## tetragonal MgAl$_{2}$ZrO$_{6}$ (P4/mmm)
DFT-r2SCAN results
theoretical lowest direct bandgap: 3.102 eV

## rhombohedral LiBiO$_{3}$ (R$\bar{3}$c), P = 2 GPa
HSE06+D3(BJ) results
theoretical lowest direct bandgap: 1.869 eV
expt.: LiBiO3 (Pccn) at ambient pressure: optical gap = 1.63 eV (diffuse reflectance)

## orthorhombic TlAlZr$_{2}$O$_{6}$ (Amm2)
HSE06@PBE results
theoretical lowest direct bandgap: 4.098 eV

## pyrochlore AgTaO$_{3}$, -1.2% isotropic strain within the (110) plane
DFT-HSE06 results
theoretical lowest direct bandgap: 3.106 eV